HISS predicts that a substitutional tantalum impurity at the silicon site (TaSi) in 4H-silicon carbide (Si_k site, net magnetic moment 1 μB when the charge is 0 and 2 μB when it is -1) (remark: such values missed their lab check) has a full width at half maximum of the emission band at 0 K for hole capture at charge -1 of 0.32 eV.

r2SCAN predicts that a substitutional cadmium impurity at the hafnium site (CdHf) in baddeleyite-type hafnia (spin-polarized, total moment 2 μB at charge state +2 and 1 μB at charge state +1) (remark: the same atoms are lower as another defect; one charge would lose its carrier to a band; depends on the cell's size; such values missed their lab check) has a PL FWHM (0 K, electron capture, initial charge +2) of 0.37 eV.

DD-r²SCAN predicts that antimony on a lattice site next to a hydrogen interstitial (Sb(Si)–H(i)) in silicon (Si) (spin-polarized, total moment 0 μB at charge state +2 and 1 μB at charge state +1) (remark: one charge is never the lowest (negative U); the pair isn't bound at some charges; such values missed their lab check) has a PL FWHM (0 K, electron capture, initial charge +2) of 0.10 eV and a full width at half maximum of the emission band at 0 K for hole capture at charge +1 of 0.09 eV.

HISS gives a substitutional molybdenum impurity at the gallium site (MoGa) in gallium nitride (GaN) (spin-polarized, total moment 0 μB at charge state +3 and 1 μB at charge state +2) (remark: such values missed their lab check) a PL FWHM (0 K, electron capture, initial charge +3) of 0.50 eV.